* Fr2LiNaTe2 in P-4m2: DFT (r2SCAN) formation energy -1.20 eV per atom
* InOP in C2/m: DFT (r2SCAN) (remark: doubtful: it includes the strain energy of another functional's geometry) formation energy -0.80 eV per atom
* HfZr2S2Te3Se in P1: r2SCAN+D3(BJ) formation energy -1.40 eV per atom
* GdPRh in I4_1md: DFT (r2SCAN) formation energy -1.35 eV per atom
* Mo8Ta in I4/mmm: SevenNet-0 (machine-learned potential) formation energy -0.09 eV per atom
* Ge3SiTaW in C2: DFT-PBEsol formation energy -0.15 eV per atom
* AgTa2Te4 in P3m1: hybrid DFT (HSE06) (remark: doubtful: it includes the strain energy of another functional's geometry) formation energy -0.35 eV per atom
* GaI3Na2 in C2/m, C2/m ordering: MACE-MPA-0 (machine-learned potential) formation energy -1.09 eV per atom
* As3Cd2RbZn2 in P-4m2: DFT (r2SCAN) formation energy -0.33 eV per atom
* InMg2N in R-3m: PET-OMat-S (machine-learned potential) formation energy -0.50 eV per atom
* Cd2Al3GaSe8 in C2: DFT (LDA) (remark: doubtful: it includes the strain energy of another functional's geometry) formation energy -0.71 eV per atom
* MnSe8V3 in R-3m: r2SCAN+rVV10 (remark: not the ground state) formation energy -0.80 eV per atom
* AlAu4U in F-43m: MACE-MPA-0 (machine-learned potential) formation energy -0.01 eV per atom
* NbTa2W8 in C2/m: rev-vdW-DF2 (remark: doubtful: it includes the strain energy of another functional's geometry) formation energy -0.07 eV per atom
* GeIr2Mn in Fm-3m: AM05 (remark: doubtful: it includes the strain energy of another functional's geometry) formation energy -0.12 eV per atom
* Hf4N4Nb in I4/m: r2SCAN+SOC formation energy -1.65 eV per atom
* Pb4SSe2Te in R3m, R3m atomic arrangement with 30% mixed pairs: DFT (r2SCAN) formation energy -0.63 eV per atom
* Zr2VCo2Cu in P21/m: hybrid DFT (HSE06) (remark: doubtful: it includes the strain energy of another functional's geometry) formation energy 0.03 eV per atom
* Cd3PbS4 in Cm: DFT-PBEsol formation energy -0.52 eV per atom
* SnSi6C3Ge4 in Cm: MS-B86bl (remark: doubtful: it includes the strain energy of another functional's geometry) formation energy 0.21 eV per atom
* Al3Fe4Mn in P4/mmm: hybrid DFT (HSE06) (remark: doubtful: it relaxed to a cell whose proportions differ from the given one's by over 8%) formation energy -0.10 eV per atom
* Se5V2 in Pmmn: rev-vdW-DF2 formation energy -0.31 eV per atom
* Fe5Co6In in Immm: MACE-MPA-0 (machine-learned potential) formation energy 0.01 eV per atom
* BiHf2KO6 in R3: DFT-PBEsol (remark: doubtful: two programs disagree under PBEsol) formation energy -2.70 eV per atom